DFT results

[RuO4(OH)]- (solvent: water), distorted trigonal bipyramidal, singlet by B3LYP-D4/C-PCM with no outer waters -> shortest bond length from Ru to oxo 1.696 Å, longest bond length from Ru to oxo 1.717 Å, bond length from Ru to hydroxide 2.236 Å